Simulation summary

H2Si2O3 in R-3 by r2SCAN+rVV10 => electron density of states mass 1.4 m_e, effective density of conduction states at 300 K 4.1e+19 per cm³, distance to the next conduction band 0.58 eV, hole mass 12 m_e, hole density of states mass 7.2 m_e, effective density of valence states at 300 K 4.9e+20 per cm³
C26H22N4O2 in P-1 by r2SCAN+rVV10 => electron density of states mass 7.5 m_e, effective density of conduction states at 300 K 5.2e+20 per cm³, distance to the next conduction band 0.00 eV, hole density of states mass 22 m_e, effective density of valence states at 300 K 2.6e+21 per cm³, distance to the next valence band 1.49 eV
AgGa5Se8 in P-42m by r2SCAN+rVV10 => electron density of states mass 0.17 m_e, effective density of conduction states at 300 K 1.7e+18 per cm³, distance to the next conduction band 0.69 eV, hole mass 0.98 m_e, hole density of states mass 3.6 m_e, effective density of valence states at 300 K 1.7e+20 per cm³
LiMgMoCl6 in P-31c by r2SCAN+U => electron density of states mass 8.6 m_e, effective density of conduction states at 300 K 6.4e+20 per cm³, distance to the next conduction band of its spin 0.00 eV, hole mass 2.9 m_e, hole density of states mass 3.6 m_e, effective density of valence states at 300 K 1.7e+20 per cm³
Ra2MgMoO6 in Fm-3m by r²SCAN => electron density of states mass 2.6 m_e, effective density of conduction states at 300 K 1.1e+20 per cm³, distance to the next conduction band 0.74 eV, hole mass 2.9 m_e, hole density of states mass 13 m_e, effective density of valence states at 300 K 1.2e+21 per cm³
CsYSe3O8 in P-1 by r²SCAN => electron density of states mass 3.0 m_e, effective density of conduction states at 300 K 1.3e+20 per cm³, distance to the next conduction band 0.07 eV, hole mass 4.7 m_e, hole density of states mass 4.6 m_e, effective density of valence states at 300 K 2.5e+20 per cm³
Rb2UO2Cl4·2H2O in P-1 by r²SCAN => electron density of states mass 39 m_e, effective density of conduction states at 300 K 6e+21 per cm³, distance to the next conduction band 0.15 eV, hole mass 4.3 m_e, hole density of states mass 4.5 m_e, effective density of valence states at 300 K 2.4e+20 per cm³
IrPSe in P2_1/c by r²SCAN => electron density of states mass 1.9 m_e, effective density of conduction states at 300 K 6.7e+19 per cm³, distance to the next conduction band 0.00 eV, hole mass 0.40 m_e, hole density of states mass 0.72 m_e, effective density of valence states at 300 K 1.5e+19 per cm³
SrTcF6 in R-3m by r²SCAN => electron density of states mass 8.4 m_e, effective density of conduction states at 300 K 6.2e+20 per cm³, distance to the next conduction band of its spin 0.01 eV, distance to the conduction bottom of the other spin 1.43 eV, hole mass 15 m_e, hole density of states mass 14 m_e
TaTe2Cl6 in P-1 by r2SCAN+rVV10 => electron density of states mass 2.3 m_e, effective density of conduction states at 300 K 8.5e+19 per cm³, distance to the next conduction band 0.95 eV, hole mass 1.3 m_e, hole density of states mass 3.5 m_e, effective density of valence states at 300 K 1.6e+20 per cm³
Sr3Ac2UP6 in C2/m by r2SCAN+rVV10 => electron density of states mass 12 m_e, effective density of conduction states at 300 K 1e+21 per cm³, distance to the next conduction band 0.11 eV, hole mass 1.5 m_e, hole density of states mass 3.7 m_e, effective density of valence states at 300 K 1.8e+20 per cm³
KMnCl3 in P4/mbm by r2SCAN+U => electron density of states mass 1.7 m_e, effective density of conduction states at 300 K 5.4e+19 per cm³, distance to the next conduction band of its spin 0.00 eV, hole mass 6.1 m_e, hole density of states mass 14 m_e, effective density of valence states at 300 K 1.4e+21 per cm³
KNa2NbBr8 in P-1 by r2SCAN+rVV10 => electron density of states mass 3.8 m_e, effective density of conduction states at 300 K 1.9e+20 per cm³, distance to the next conduction band 0.03 eV, hole mass 7.9 m_e, hole density of states mass 8.2 m_e, effective density of valence states at 300 K 5.9e+20 per cm³
C9H9Cl2N3O3S in P-1 by r2SCAN+rVV10 => electron density of states mass 7.6 m_e, effective density of conduction states at 300 K 5.2e+20 per cm³, distance to the next conduction band 0.00 eV, hole mass 19 m_e, hole density of states mass 12 m_e, effective density of valence states at 300 K 1e+21 per cm³
BiFeIO6 in P-31c by r²SCAN => electron density of states mass 5.0 m_e, effective density of conduction states at 300 K 2.8e+20 per cm³, distance to the next conduction band of its spin 0.26 eV, hole mass 6.1 m_e, hole density of states mass 14 m_e, effective density of valence states at 300 K 1.3e+21 per cm³
Sr2ZnSb2 in Ibam by r2SCAN+rVV10 => electron density of states mass 0.57 m_e, effective density of conduction states at 300 K 1.1e+19 per cm³, distance to the next conduction band 0.55 eV, hole mass 0.47 m_e, hole density of states mass 0.61 m_e, effective density of valence states at 300 K 1.2e+19 per cm³
Cs3VO3S in P2_1/m by r2SCAN+rVV10 => electron density of states mass 6.6 m_e, effective density of conduction states at 300 K 4.3e+20 per cm³, distance to the next conduction band 0.00 eV, hole mass 9.9 m_e, hole density of states mass 7.4 m_e, effective density of valence states at 300 K 5.1e+20 per cm³
CaCu3Ga2Nb2O12 in Pn-3 by r²SCAN => electron density of states mass 12 m_e, effective density of conduction states at 300 K 1.1e+21 per cm³, distance to the next conduction band of its spin 0.00 eV, hole mass 12 m_e, hole density of states mass 12 m_e, effective density of valence states at 300 K 1e+21 per cm³
ReNClF5 in P2_1/m by r2SCAN+rVV10 => electron density of states mass 28 m_e, effective density of conduction states at 300 K 3.7e+21 per cm³, distance to the next conduction band 0.00 eV, hole mass 5.4 m_e, hole density of states mass 8.3 m_e, effective density of valence states at 300 K 6e+20 per cm³
C4H6MnO5 in Pna2_1 by r2SCAN+U+rVV10 => electron density of states mass 2.7 m_e, effective density of conduction states at 300 K 1.1e+20 per cm³, distance to the next conduction band of its spin 0.11 eV, hole mass 26 m_e, hole density of states mass 12 m_e, effective density of valence states at 300 K 1.1e+21 per cm³
C14H14Cl2CoN4 in P21 by r2SCAN+rVV10 => electron density of states mass 8.7 m_e, effective density of conduction states at 300 K 6.4e+20 per cm³, distance to the next conduction band of its spin 0.00 eV, distance to the conduction bottom of the other spin 1.44 eV, hole density of states mass 15 m_e, effective density of valence states at 300 K 1.5e+21 per cm³
nickel iodate (Ni(IO3)2) in P2_1 by r²SCAN => electron density of states mass 9.8 m_e, effective density of conduction states at 300 K 7.7e+20 per cm³, distance to the next conduction band of its spin 0.00 eV, hole mass 20 m_e, hole density of states mass 14 m_e, effective density of valence states at 300 K 1.3e+21 per cm³
SrAgBr2Cl in P2_1/m by r2SCAN+rVV10 => electron density of states mass 0.37 m_e, effective density of conduction states at 300 K 5.7e+18 per cm³, distance to the next conduction band 1.36 eV, hole mass 2.1 m_e, hole density of states mass 4.0 m_e, effective density of valence states at 300 K 2e+20 per cm³
Al2BiP in I-42d by r2SCAN+rVV10 => electron density of states mass 0.50 m_e, effective density of conduction states at 300 K 8.8e+18 per cm³, distance to the next conduction band 0.00 eV, hole mass 0.55 m_e, hole density of states mass 0.69 m_e, effective density of valence states at 300 K 1.5e+19 per cm³
Li(H2S)(SH) in C2/m by r2SCAN+rVV10 => electron density of states mass 0.66 m_e, effective density of conduction states at 300 K 1.4e+19 per cm³, distance to the next conduction band 0.24 eV, hole mass 1.8 m_e, hole density of states mass 6.5 m_e, effective density of valence states at 300 K 4.2e+20 per cm³
CsHoHgTe3 in Cmcm by r2SCAN+rVV10 => electron density of states mass 0.39 m_e, effective density of conduction states at 300 K 6.1e+18 per cm³, distance to the next conduction band 0.45 eV, hole mass 0.42 m_e, hole density of states mass 0.66 m_e, effective density of valence states at 300 K 1.4e+19 per cm³
Na2AgGdBr6 in C2 by r2SCAN+rVV10 => electron density of states mass 31 m_e, effective density of conduction states at 300 K 4.4e+21 per cm³, distance to the next conduction band of its spin 0.04 eV, distance to the conduction bottom of the other spin 0.97 eV, hole mass 3.0 m_e, hole density of states mass 3.5 m_e
thorium(IV) phosphide (Th3P4) in I-43d by r²SCAN => electron density of states mass 0.53 m_e, effective density of conduction states at 300 K 9.6e+18 per cm³, distance to the next conduction band 0.00 eV, hole mass 0.80 m_e, hole density of states mass 6.7 m_e, effective density of valence states at 300 K 4.3e+20 per cm³
Fr2NaCoF6 in C2/m by r2SCAN+U => electron density of states mass 18 m_e, effective density of conduction states at 300 K 2e+21 per cm³, distance to the next conduction band of its spin 0.12 eV, hole density of states mass 20 m_e, effective density of valence states at 300 K 2.2e+21 per cm³, distance to the next valence band of its spin 0.00 eV
aluminum phosphate (AlPO4) in Cmcm by r²SCAN => electron density of states mass 0.45 m_e, effective density of conduction states at 300 K 7.7e+18 per cm³, distance to the next conduction band 2.64 eV, hole mass 2.1 m_e, hole density of states mass 2.9 m_e, effective density of valence states at 300 K 1.2e+20 per cm³
K4RaU3O12 in R-3m by r²SCAN => electron density of states mass 19 m_e, effective density of conduction states at 300 K 2.1e+21 per cm³, distance to the next conduction band 0.00 eV, hole mass 3.7 m_e, hole density of states mass 5.3 m_e, effective density of valence states at 300 K 3.1e+20 per cm³
PdAlCr4S8 in I-4m2 by r²SCAN => electron density of states mass 5.7 m_e, effective density of conduction states at 300 K 3.4e+20 per cm³, distance to the next conduction band of its spin 0.66 eV, hole mass 2.3 m_e, hole density of states mass 4.0 m_e, effective density of valence states at 300 K 2e+20 per cm³